Q: What does r2SCAN+rVV10 give for MgGa2GeN4 in Pmn21?
A: The mass per unit volume is 5.27 g/cm3, the formation energy ΔEcp relative to the most competing phases is 4 meV atom⁻¹ and the atomization energy per atom is 4.62 eV/atom.

Q: What does r²SCAN give for MgCdO2 in I-42d?
A: The magnetization M is 0.00 μ_B/atom.

Task: estimate the r2SCAN+rVV10 result for Y2InSe in Cmcm.
Answer: magnetization M 0.00 μ_B/atom

Task: estimate the r2SCAN+rVV10 result for HfTe in P4/nmm.
Answer: E_form -0.80 eV/atom

Task: estimate the HSE06 result for Mg2BN2Br in C2/c.
Answer: theoretical smallest direct gap 5.12 eV and theoretical band gap with SOC 4.64 eV

Task: estimate the the study of a defect in DD-RSH-CAM (with r2SCAN's lattice and size correction) result for a hydrogen interstitial defect (H_i) in Th3P4-type zirconium(IV) nitride.
Answer: E_f(H_i⁺) at the VBM (DD-RSH-CAM, relative to H2 gas) 0.55 eV

Q: What does r2SCAN+rVV10 give for CdAlBiTe in R3m?
A: The cell volume per atom is 33.0 Å³/atom.

Q: What does r²SCAN give for MgZn4Te5 in P3m1?
A: The magnetization M is 0.00 μ_B/atom.

Task: estimate the r²SCAN result for Cu2GaAlS4 in I-4.
Answer: magnetization M 0.00 μ_B/atom

Task: estimate the r2SCAN+U result for the (110) surface of clinopyroxene CaNiGe2O6.
Answer: ionization potential (IP) 7.13 eV

Q: What does r²SCAN give for the (11-23) surface of Ca2RuZn3 in R-3m?
A: The work function is 3.12 eV.

Q: What does r²SCAN give for a sulfur interstitial defect (S_i) in ScIrO4 in P2_1/c?
A: The volume occupied by a single inserted S atom is 14.3 Å3 and the difference in total cell magnetic moment (with minus without one interstitial S atom) is 0.00 μB.

Q: What does r²SCAN give for the (116) surface of HfNi2Si3 in I4/mmm (no spin)?
A: The surface formation energy is 2.01 J/m^2.

Task: estimate the r²SCAN result for Zn16TaSi15O48 in P1.
Answer: cell volume per atom 11.2 Å³/atom

Task: estimate the r2SCAN+rVV10 result for α-cadmium sulfate in Pmn2_1.
Answer: mass per unit volume 4.82 g/cm3, formation energy ΔEcp relative to the most competing phases -111 meV atom⁻¹ and atomization energy per atom 4.22 eV/atom
Experiment gives CdSO4 (Pmn21) a density of 4.69 g/cm³ (rhombic).

Q: What does the study of adsorption in HSE06 (starting from r2SCAN's structures) give for the (010) surface of HfTi2Ge in Cmcm?
A: The DFT-HSE06 adsorption energy of atomic hydrogen is -0.579 eV.